Simulation summary

1. Si(100)-(2×1), with one H on each dimer atom, then modified (H replaced by Br: 5.1 per nm²), recoil ejection of SiBr from the surface, kick along the outward normal to the group SiBr as a whole, which has 3 Si-Si bonds to the surface and whose Si lies 2.08 Å below the highest atom, 1.18 nm² cell at 0 K: r²SCAN+rVV10 on r²SCAN geometries (remark: the same calculation in r2SCAN missed its lab check on differences between elements' cohesive energies) frozen-atom removal energy (to take neutral SiBr far away with every atom frozen) 6.52 eV
2. initially clean Mo(110) surface with S at a coverage of 1.2 × 10¹⁴ cm⁻², recoil ejection of Mo from the surface, Mo launched straight out along the surface normal, 10×Mo-Mo + 1×Mo-S bonds, 1.66 Å under the highest atom, A = 0.84 nm², T = 0 K: PBEsol on r²SCAN geometries (remark: the same calculation in r2SCAN missed its lab check on differences between elements' cohesive energies) frozen-atom removal energy (to take neutral Mo far away with every atom frozen) 8.95 eV